DFT results

formula; system; method; shortest O–Mo bond length between adsorbate and surface [Å]; d(O–O) in the adsorbate [Å]; d(O–H) in the adsorbate [Å]
OOH adsorbed on Mo(110) already carrying 4.5 N(CH3)2 adsorbates per square nanometre; 1.12 nm² cell; rev-vdW-DF2; 2.25; 1.46; 1.04